DFT results

formula; space group; method; remark; result
Mg6Pt5Ag; P2/m; r²SCAN; -; "reflectivity (450 nm) 62 %; reflectivity (550 nm) 62 %; reflectivity (633 nm) 67 %; reflectivity (650 nm) 67 %"
Ga2GeO4; Ama2; r²SCAN; -; energy spacing of the two uppermost valence bands 0.20 eV
Ba2Ag4AuGa3; P-4m2; r²SCAN; -; "Ba 5d partial density of states at the Fermi level per eV per Ba atom 0.68; Ag 4d partial density of states at the Fermi level per eV per Ag atom 0.073; Au 5d partial density of states at the Fermi level per eV per Au atom 0.070; Ga 4s partial density of states at the Fermi level per eV per Ga atom 0.058; Ga 4p partial density of states at the Fermi level per eV per Ga atom 1.03"
Na2Pa2O5Cl2; I4/mmm; r²SCAN shifted to the HSE06 gap; -; "E_onset (direct absorption, α = 1/μm) 5.11 eV; calculated absorption onset relative to the band gap 0.46 eV; E_onset (direct absorption, α = 10/μm) 5.53 eV; direct contribution to the absorption coefficient at 589 nm 0.00 per μm; maximum theoretical PV efficiency for a 0.5-micrometer-thick absorber (direct absorption only) 0.0 %"
Yb2RhWO6; C2/m; r²SCAN+U; -; "W 5d electron count per atom (filled states) 3.0; E_F-referenced center of mass of the occupied W 5d partial DOS -6.87 eV; O 2p electron count per atom (filled states) 4.9; E_F-referenced center of mass of the occupied O 2p partial DOS -5.28 eV"
Ac4O4Se3; Amm2; r²SCAN; -; "hole eff. mass (a direction) 0.19 m_0; hole effective mass along [010] 11 m_0; effective hole mass along the crystallographic c axis 24 m_0"
Te2SO7; Pmn21; r²SCAN+rVV10; -; "hole eff. mass (a direction) 1.1 m_0; effective hole mass along the crystallographic c axis 3.3 m_0; hole effective mass along [010] 8.8 m_0"
VRu5Ga4; P4/mmm; r²SCAN; -; V/N 13.4 A^3/atom
W2FePt; P4/mmm; r²SCAN; -; "color coordinate L* 82; CIELAB a* (+ red, − green) 3; yellowness (b*) 0.00; C*_ab 3"
Sr2CaRuO6; I4/m; HSE06; -; calculated smallest valence-to-conduction band separation at the same k-point 0.92 eV
RbPuO(AsO4); C2/c; r²SCAN+U; -; "electric field gradient V_zz at Rb -5.65 ×10²¹ V/m²; quadrupole asymmetry parameter for rubidium 0.63; magnitude of C_Q(Rb) 18.2 MHz; Rb NQR frequency ν_NQR (highest line) 9.71 MHz; electric field gradient V_zz at As -1.09 ×10²¹ V/m²; quadrupole asymmetry parameter for arsenic 0.78"
Rh4Si5; P2_1/m; r²SCAN; -; "mean Bader atomic volume of rhodium 17.6 Å³; mean Bader atomic volume of silicon 11.4 Å³"
Ag3SF2; Immm; r²SCAN; -; "Ag–F nearest-neighbor distance 2.32 Å; Ag–S nearest-neighbor distance 2.50 Å"
InO; I4/mmm; r²SCAN with spin–orbit coupling; -; r2SCAN band gap with spin-orbit coupling 1.08 eV
Ca3Y5S8; R-3m; r²SCAN; -; "unscreened plasma energy of the conduction electrons 4.51 eV; minimum Drude plasma frequency over polarization directions 4.21 eV; energy of the lowest plasmon mode 2.45 eV; width of the transparent region above the plasmon frequency 1.49 eV; −ε_1/ε_2 at 633 nm 2.2; opaque-surface solar absorptance α_sol 36 %"
KCuZrF7; Cmcm; r²SCAN+U; -; calculated smallest valence-to-conduction band separation at the same k-point 3.26 eV
Ca2Ga3Al5; Ibam; r²SCAN; -; "ratio of absorption cross-section to particle volume for a small sphere suspended in water at wavelengths of 400 to 700 nm 8.7 μm²/μm³; ratio of absorption cross-section to particle volume for a small sphere suspended in water at wavelengths of 700 to 1350 nm 4.0 μm²/μm³"
GdRe4Si2; Pnnm; r²SCAN; -; "Bader partial charge averaged over Gd sites 1.60 e; Bader partial charge averaged over Re sites -0.40 e; Bader partial charge averaged over Si sites 0.01 e"
Ba2SrCaAu; P4/mmm; r²SCAN; -; "electric field gradient V_zz at Ba -6.14 ×10²¹ V/m²; quadrupole asymmetry parameter for barium 0.21; magnitude of C_Q(Ba) 35.0 MHz; Ba NQR frequency ν_NQR (highest line) 17.6 MHz; electric field gradient V_zz at Sr -6.70 ×10²¹ V/m²; quadrupole asymmetry parameter for strontium 0.00"
Tl3LaNp2Se6; C2/m; r²SCAN+rVV10; -; V/N 30.6 A^3/atom
La6GeS5; C2/m; r²SCAN+rVV10; -; formation energy -2.25 eV atom⁻¹
Ba3Mg4Zn4; Immm; r²SCAN; -; ρ 4.10 g cm⁻³
CsCrW2O8; P-3m1; r²SCAN+U; -; formation energy -2.28 eV atom⁻¹
RhPd5Zn6; Cmmm; r²SCAN; -; "Rh 4d electron count per atom (filled states) 8.8; E_F-referenced center of mass of the occupied Rh 4d partial DOS -2.37 eV; Pd 4d electron count per atom (filled states) 9.6; E_F-referenced center of mass of the occupied Pd 4d partial DOS -3.44 eV; Zn 3d electron count per atom (filled states) 10; E_F-referenced center of mass of the occupied Zn 3d partial DOS -7.49 eV"
RuRh2Pt6; C2/m; HSE06; -; calculated bandgap 0.00 eV
Sc2Mo; C2/m; r²SCAN; -; net magnetization 0.19 Bohr magnetons per atom
YZrIn2; P4/mmm; r²SCAN; -; "d ln μ/d ln V of the magnetic moment μ 1.15; bulk modulus (K) 78.4 GPa"
CrV2O6; P42/mnm; HSE06; -; calculated smallest valence-to-conduction band separation at the same k-point 0.39 eV
Hf2Ga3; Fdd2; r²SCAN; -; "ω_p 3.53 eV; Fermi-surface rms average of v_F 4.51 ×10⁵ m/s; resistivity–mean free path product (ρλ) 19.1 ×10⁻¹⁶ Ω m²; smallest principal plasma frequency 2.88 eV; largest principal value of ω_p 4.31 eV; best-axis ρλ 13.4 ×10⁻¹⁶ Ω m²"
VIr3In2; P4/mmm; r²SCAN; -; V spin moment magnitude (with SOC) 0.78 μB
PtAuGa2; C2/m; r²SCAN; metallic, and in good metals electrons carry most of the heat; "Pugh ratio (K/G) 5.25; longitudinal speed of sound 3.52 km/s; shear wave velocity 1.37 km/s; v_m 1.56 km/s; Debye temperature (Θ_D) 177 K; lower limit of lattice thermal conductivity 0.51 W/m·K"
C12H15ClN2O2S; P-1; r²SCAN+rVV10 shifted to the HSE06 gap; -; "long-wavelength refractive index 1.76; optical permittivity ε_opt 3.09; n(589 nm) 1.80; zero-frequency electronic birefringence Δn(0) 0.173; birefringence value (Δn) at λ = 589 nm 0.194; Abbe no. 29"